When Ga_Si in Hf2CSi (P63/mmc) (1 in 8) is calculated with BEEF-vdW, the DOS near EF (about ±0.4 eV) is 0.343 states/eV per atom.

When Ga_Co (next to 4 Co, 4 Pd and 4 Pt) in Co4Pt3Pd (P4/mmm) (12.5% Ga) is calculated with v2-sregTM, the DOS near EF (about ±0.4 eV) is 0.832 states/eV per atom, the spin polarization ratio near the Fermi energy is -55.35 %, the total spin moment per cell is 15.45 Bohr magnetons and the largest on-site spin moment is 1.982 Bohr magnetons.

When Cu6BiAsS8 (F-43m) is calculated with hybrid DFT (HSE06), the DOS near EF (about ±0.4 eV) is 0.210 states/eV per atom.

We ran vdW-DF2 on PuPt2 (Fd-3m) and found that its DOS near EF (about ±0.4 eV) is 2.065 states/eV per atom, its spin polarization ratio near the Fermi energy is 77.18 % and its largest on-site spin moment is 5.202 Bohr magnetons.